Simulation summary

[r2SCAN] SrAl2As2 [P63/mmc], (11-20) surface, 8.0 Å film: ⟨d_NN⟩ = 2.534 angstrom, slab thickness d between the centres of the outermost atoms = 6.244 angstrom, shortest interatomic distance = 2.352 angstrom
[r2SCAN] (10-10) IrCo2NiGa4 surface [R-3m, rhombohedral], film thickness 5.9 Å: ⟨d_NN⟩ = 2.441 angstrom, slab thickness d between the centres of the outermost atoms = 4.972 angstrom, shortest interatomic distance = 2.305 angstrom
[r2SCAN] (110) Ba2AuCu surface [Amm2, orthorhombic], film thickness 9.7 Å: ⟨d_NN⟩ = 2.955 angstrom, slab thickness d between the centres of the outermost atoms = 8.210 angstrom, shortest interatomic distance = 2.653 angstrom
[HSE06] (010) GaAl2As3 surface [Cmc2_1, orthorhombic], film thickness 10.4 Å: ⟨d_NN⟩ = 2.419 angstrom, slab thickness d between the centres of the outermost atoms = 8.610 angstrom, shortest interatomic distance = 2.350 angstrom
[PBEsol] Sc2Pt5Zn, (100)-cut slab, thickness ≈ 8 Å, indices referred to the ordered cell, Ir substituted for the outermost Pt: ⟨d_NN⟩ = 2.611 angstrom, thickness between the outermost atoms = 7.624 angstrom, first-neighbor distance from a substitutional site to the film's host atoms = 2.498 angstrom
[r2SCAN] (001) Sr3Pd2Ge4 surface [C2/m, monoclinic], film thickness 17.5 Å: ⟨d_NN⟩ = 2.730 angstrom, slab thickness d between the centres of the outermost atoms = 15.41 angstrom, shortest interatomic distance = 2.383 angstrom
[r2SCAN] (110) TiNiAg surface [I4mm, tetragonal], film thickness 11.2 Å: ⟨d_NN⟩ = 2.491 angstrom, slab thickness d between the centres of the outermost atoms = 9.023 angstrom, shortest interatomic distance = 2.324 angstrom
[r2SCAN] (100) MgHfZn surface [P4/nmm, tetragonal], film thickness 4.8 Å: ⟨d_NN⟩ = 2.812 angstrom, slab thickness d between the centres of the outermost atoms = 3.284 angstrom, shortest interatomic distance = 2.776 angstrom
[PBEsol] MnCoNi2 [I4/mmm], (100) surface, 6.9 Å film: ⟨d_NN⟩ = 2.420 angstrom, slab thickness d between the centres of the outermost atoms = 5.418 angstrom, shortest interatomic distance = 2.402 angstrom
[PBEsol] (100) UBi2 surface [P4/nmm, tetragonal], film thickness 4.4 Å (remark: not the ground state): ⟨d_NN⟩ = 3.063 angstrom, slab thickness d between the centres of the outermost atoms = 3.583 angstrom, shortest interatomic distance = 3.017 angstrom
[PBEsol] Al2Si2O7, (010) film, about 12 Å thick (on the ordered crystal's own axes), with In for the outermost Al: ⟨d_NN⟩ = 1.687 angstrom, thickness between the outermost atoms = 11.32 angstrom, first-neighbor distance from a substitutional site to the film's host atoms = 1.974 angstrom
[r2SCAN] (100) BaZrIr surface [P4/nmm, tetragonal], film thickness 14.0 Å: ⟨d_NN⟩ = 2.827 angstrom, slab thickness d between the centres of the outermost atoms = 11.98 angstrom, shortest interatomic distance = 2.511 angstrom